r2SCAN+rVV10 run on YCuS2 (R-3m) finished: density = 4.79 g/cm³, energy above competing phases = 171 meV/atom, cohesive energy = 5.11 eV/atom
DFT (LDA) run on orthorhombic perovskite calcium manganese oxide finished: density = 4.88 g/cm³
DFT (r2SCAN) run on Ca2CrAs2 (Ibam) finished: density = 3.87 g/cm³, cohesive energy = 3.68 eV/atom
r2SCAN+rVV10 run on CsSmS2 (P6_3/mmc) finished: density = 4.83 g/cm³, energy above competing phases = -156 meV/atom